Q: What does MACE-MPA-0 (machine-learned potential) give for the (11-20) surface of SrIrZnSn in R3m (8.8 Å film)?
A: The surface formation energy is 0.74 J m⁻².

Task: estimate the r2SCAN+rVV10 result for the (11-20) surface of Sc2SiS in R-3m (9.2 Å film).
Answer: surface formation energy 1.64 J m⁻²

Q: What does DFT-PBEsol give for the (100) surface of LaMnRuP2 in I-4m2 (4.0 Å film)?
A: The surface formation energy is 1.89 J m⁻².

Q: What does DFT-HSE06 give for the (100) surface of Ba2SnBi2 in P4/mbm (16.8 Å film) (remark: doubtful: it includes the strain energy of another functional's geometry)?
A: The surface formation energy is 0.31 J m⁻².

Task: estimate the DFT (LDA) result for a (11-20)-oriented surface of NaLiBe2P2 in P-3m1 (film thickness 5.5 Å) (remark: doubtful: it includes the strain energy of another functional's geometry).
Answer: surface formation energy 1.05 J m⁻²

Task: estimate the DFT-HSE06 result for a (110)-oriented surface of Ti2VSn in P4/mmm (film thickness 4.7 Å) (remark: doubtful: it includes the strain energy of another functional's geometry).
Answer: surface formation energy 1.16 J m⁻²

Q: What does HSE12 give for a (001)-oriented surface of Ni2B in Pnma (film thickness 12.5 Å) (remark: doubtful: it includes the strain energy of another functional's geometry)?
A: The surface formation energy is 2.16 J m⁻².

Q: What does DFT-PBEsol give for a (010)-oriented surface of MgRuGa2 in P2_1/c (film thickness 3.7 Å)?
A: The surface formation energy is 1.46 J m⁻².

Q: What does DFT-PBEsol give for the (110) surface of Co4Pt5Zn in P4/mmm (7.6 Å film)?
A: The surface formation energy is 2.40 J m⁻².

Task: estimate the SevenNet-l3i5 (machine-learned potential) result for a (100)-oriented surface of Ru3CoAl4 in I4/mmm (film thickness 10.4 Å).
Answer: surface formation energy 2.30 J m⁻²

Q: What does r2SCAN+D3(BJ) give for the (100) surface of Hf5C4N in C2/m (14.1 Å film) (remark: doubtful: it includes the strain energy of another functional's geometry)?
A: The surface formation energy is 4.58 J m⁻².

Q: What does DFT-HSE06 give for a (110)-oriented surface of Mg4TiPt5 in P4/mmm (film thickness 4.1 Å) (remark: doubtful: it includes the strain energy of another functional's geometry)?
A: The surface formation energy is 1.50 J m⁻².

Task: estimate the r2SCAN+SOC result for a (001)-oriented surface of VMo2 in P2_1/m (film thickness 14.9 Å) (remark: doubtful: it includes the strain energy of another functional's geometry).
Answer: surface formation energy 2.99 J m⁻²

Q: What does DFT-PBEsol give for a (10-10)-oriented surface of YScPd in P-62m (film thickness 6.1 Å)?
A: The surface formation energy is 1.35 J m⁻².

Task: estimate the PET-OMat-S (machine-learned potential) result for a (11-20)-oriented surface of Ca4PdAu2Ag in R-3m (film thickness 7.6 Å).
Answer: surface formation energy 0.53 J m⁻²

Q: What does DFT-PBEsol give for a (110)-oriented surface of cubic Rb3Bi in Fm-3m (film thickness 15.8 Å)?
A: The surface formation energy is 0.22 J m⁻².

Q: What does HISS give for a (10-10)-oriented surface of VSn in P6/mmm (film thickness 12.5 Å) (remark: doubtful: it includes the strain energy of another functional's geometry)?
A: The surface formation energy is 1.77 J m⁻².

Q: What does TM give for a (001)-oriented surface of YS2 in P2_1/c (film thickness 15.4 Å) (remark: doubtful: it includes the strain energy of another functional's geometry)?
A: The surface formation energy is 0.96 J m⁻².

Task: estimate the DFT-r2SCAN result for a (100)-oriented surface of K2LaReN4 in I-4 (film thickness 12.1 Å).
Answer: surface formation energy 0.28 J m⁻²

Task: estimate the rVV10 result for a (100)-oriented surface of CaHOF in Pmn2_1 (film thickness 10.6 Å) (remark: doubtful: it includes the strain energy of another functional's geometry).
Answer: surface formation energy 0.93 J m⁻²

Q: What does HISS give for a (11-20)-oriented surface of Sc4GaC2Bi in P-6m2 (film thickness 5.0 Å) (remark: doubtful: it includes the strain energy of another functional's geometry)?
A: The surface formation energy is 1.60 J m⁻².

Q: What does DFT (LDA) give for a (010)-oriented surface of RhAsP in P2_1/c (film thickness 11.8 Å) (remark: doubtful: it includes the strain energy of another functional's geometry)?
A: The surface formation energy is 1.75 J m⁻².

Task: estimate the PET-OMat-S (machine-learned potential) result for a (10-10)-oriented surface of UCuGa in P6_3/mmc (film thickness 7.9 Å).
Answer: surface formation energy 1.28 J m⁻²

Task: estimate the EAM (force field) result for the (100) surface of Pd6Au2Ag in C2/m (8.4 Å film).
Answer: surface formation energy 1.64 J m⁻²